We ran rev-vdW-DF2 on HBr adsorbed on the Mo(110) surface precovered with 6.2 × 10^14 Br atoms/cm² (1.12 nm² cell) (remark: this method missed its lab check on clean surfaces) and found that its adsorption energy, with more negative values meaning stronger binding is -0.46 eV and its ΔE_ads relative to the clean surface (positive = weaker adsorption) is 0.06 eV.